According to LAK on r2SCAN geometries, an O atom (bonded to 2 In and 2 Ga; 3.37 Å from the defect) at interstitial H (charge +1; as a hydroxyl; nearest metals Ga at 2.3 Å, In at 2.6 Å, In at 2.6 Å, Ga at 2.7 Å and Ga at 2.7 Å) in amorphous In-Ga oxide (In:Ga = 1:2) (remark: such values missed their lab check; a learned potential made the glass) has a C_Q(¹⁷O) of 2.65 MHz.

According to DFT (r2SCAN), an O atom (bonded to 3 Ga; to 2 Ga and 1 Zn without the defect; 3.62 Å from the defect) at an O vacancy (charge +2; the missing O was bonded to 2 Ga and 1 Zn; nearest metals Zn at 1.7 Å, Ga at 2.2 Å, Ga at 2.6 Å, Ga at 3.1 Å and Zn at 3.1 Å) in a-GaZnO (Ga:Zn = 2:1) (remark: such values missed their lab check; a learned potential made the glass; includes a lasting rearrangement of the glass) has a C_Q(¹⁷O) of 5.58 MHz and an asymmetry parameter η of the electric field gradient tensor of 0.22.

At the LAK on r2SCAN geometries level, an O atom (bonded to 2 In and 2 Ga; 2.48 Å from the defect) at an O vacancy holding one H (charge +1; as H on metal; the missing O was bonded to 3 In and 1 Ga; nearest metals In at 2.1 Å, In at 2.3 Å, In at 2.3 Å, Ga at 2.4 Å and Ga at 3.7 Å) in amorphous In-Ga-Zn oxide (In:Ga:Zn = 3:2:1) (remark: such values missed their lab check; a learned potential made the glass; the sign means little, as η is near 1) shows a C_Q(¹⁷O) of 3.18 MHz.